- C15 TaV2 (Fd-3m), (100) surface: r²SCAN surface energy per unit area 3.02 J/m²
- LiMgH<sub>3</sub> (10-17) surface (#161): r²SCAN surface energy per unit area 0.74 J/m²
- Y<sub>2</sub>Pd<sub>12</sub>Ge<sub>7</sub> (3-2-11) surface (#147): r²SCAN surface energy per unit area 1.22 J/m²
- Al<sub>2</sub>CS (112) surface (#122): r²SCAN (remark: may be polar) surface energy per unit area 2.19 J/m²
- TlSeS (C2/c), (001) surface: r2SCAN+rVV10 surface energy per unit area 0.27 J/m²
- SrIr<sub>2</sub>In<sub>5</sub> (031) surface (#71): r²SCAN surface energy per unit area 0.88 J/m²
- BaRh<sub>3</sub>Sn<sub>2</sub> (10-10) surface (#191): r²SCAN surface energy per unit area 1.19 J/m²
- Mg2Cd3TeS4 (I-4m2), (101) surface: r²SCAN (remark: may be polar) surface energy per unit area 0.53 J/m²
- LiIr<sub>2</sub>Si (210) surface (#225): r²SCAN surface energy per unit area 2.37 J/m²
- Y<sub>3</sub>Cu (120) surface (#62): r²SCAN surface energy per unit area 1.15 J/m²
- spinel cadmium aluminate (110) surface: r²SCAN surface energy per unit area 1.62 J/m²
- RaHfO3 (Pm-3m), (210) surface: r²SCAN surface energy per unit area 1.46 J/m²